Calculations on Ni₂AgTeO₆ (#1) with hybrid DFT (HSE06) (remark: without scattering by spins, k-mesh untested) yield an a-axis lattice thermal conductivity at room temperature (BTE, HSE06) of 6.86 W/m·K, a phononic thermal conductivity κph parallel to the crystallographic b axis at room temperature from the BTE at the HSE06 level of 5.71 W/m·K, a lattice part of the thermal conductivity parallel to c at room temperature (Boltzmann transport theory, HSE06 hybrid DFT) of 5.88 W/m·K, an isotopically pure mean κL at room temperature (HSE06, BTE) of 5.71 W/m·K and a BTE-calculated κ_latt in the direction of easiest heat flow at room temperature (DFT-HSE06) of 6.96 W/m·K.

Calculations on ErNi2Si2 (I4/mmm) with DFT (r2SCAN) yield an electrical resistivity at 300 K of 16.7 micro-ohm cm.

Calculations on Bi2SeS2 (Pnma) with hybrid DFT (HSE06) yield a mean atomic volume of 28.1 A^3/atom.

Calculations on Nb₃ScO₉(102̄) surface (#11) with DFT (r2SCAN) yield an ionization potential (IP) of 7.18 eV.

With hybrid DFT (HSE06), we obtain for Cr₂CuO₄ (#141) (remark: without LO-TO splitting) a top zone-centre optical mode of 691 1/cm.

Calculations on TiCu₂Se₃ (#12) with Boltzmann equation in r2SCAN+rVV10 yield a ratio of coherence conductivity κc to total lattice thermal conductivity κL at room temperature (BTE with the r2SCAN functional) of 6.12 %, a κph anisotropy ratio (max/min, 300 K, r2SCAN-BTE) of 1.79, a smallest principal value of the lattice thermal conductivity tensor at room temperature from the Boltzmann transport equation with r²SCAN of 1.82 W/m·K, a mean relative phonon linewidth at room temperature (BTE, r2SCAN) of 3.30 % and a mean κ_lat at room temperature obtained by solving the phonon Boltzmann equation with r2SCAN force constants of 2.60 W/m·K.

Calculations on MoLu₂O₆ (#15) with r2SCANh, of the electrons alone, at long wavelengths yield a n_max − n_min of 0.078 and a refr. index of 2.072.

With DFT (r2SCAN), we obtain for CaSr₂SbO₆ (#14) a formation enthalpy of -2.53 eV atom⁻¹.

Calculations on BiScB₂O₆ (#148) with r2SCAN+rVV10 yield a lattice thermal conductivity along the most conductive direction at room temperature (BTE, r2SCAN) of 5.26 W/m·K.

With Meep, on r2SCAN, we obtain for GaCdGd (#189) a wire-grid polarizer extinction ratio at 248 nm of 22.6 dB and a wire-grid transmittance T at λ = 248 nm of 46 %.

Calculations on CuRb₅O₂S (#123) with r2SCAN+rVV10 yield a shear modulus of elasticity of 11 GPa and a Young's modulus (Y) of 28 GPa.

Calculations on FeTa₄Ge (#125) with DFT (r2SCAN) yield a largest local moment of 1.73 μ_B, a saturation magnetic polarisation Js of 0.00 T, an abs(P(EF)) of 0.00 % and an energy advantage of parallel spin alignment over the best alternative arrangement of -11 meV per magnetic atom.